r2SCAN+rVV10, averaged at 300 K predicts that HfK2Cl6 (space group No. 225) has a mean hole mass of 1.83 mₑ.

a calculation of effective masses (r2SCAN on HSE06's structure, without spin-orbit coupling) gives SnMg2O4 (space group No. 65) a mean hole mass of 2.41 mₑ, a density-of-states mass of the electrons of 0.36 mₑ, an electron mass in the lightest direction of 0.32 mₑ, an electron mass in the heaviest direction of 0.40 mₑ, an electrons' distance to the next band at their edge of 3.55 eV and a density-of-states mass of the holes of 6.21 mₑ.

r2SCAN, averaged at 300 K gives K2O2 (space group No. 64) a mean hole mass of 8.22 mₑ.

r2SCAN, averaged at 300 K gives Lu2CaS4 (space group No. 12) a mean hole mass of 0.93 mₑ.

r2SCAN, averaged at 300 K gives HgCdI4 (space group P-4m2) a mean hole mass of 1.21 mₑ.

r2SCAN+rVV10, averaged at 300 K gives monoclinic Cd3TeO6 a mean hole mass of 2.95 mₑ.

a calculation of effective masses (r2SCAN on HSE06's structure, without spin-orbit coupling) predicts that ZnCN2 (space group No. 166) has a mean hole mass of 0.86 mₑ, a density-of-states mass of the electrons of 1.41 mₑ, an electron mass in the lightest direction of 0.51 mₑ, an electron mass in the heaviest direction of 0.78 mₑ, an electrons' distance to the next band at their edge of 4.47 eV and a density-of-states mass of the holes of 7.73 mₑ.

r2SCAN+rVV10, averaged at 300 K predicts that α-NaOH (space group No. 63) has a mean hole mass of 2.15 mₑ.

r2SCAN+D4, averaged at 300 K gives Bi2IBr (space group No. 12) a mean hole mass of 0.78 mₑ.

r2SCAN+D4, averaged at 300 K predicts that ScOI (space group No. 12) has a mean hole mass of 0.79 mₑ.

r2SCAN+D4, averaged at 300 K gives Si2CN4 (space group No. 41) a mean hole mass of 3.57 mₑ.

r2SCAN+rVV10, averaged at 300 K gives AuI (space group No. 138) a mean hole mass of 0.60 mₑ.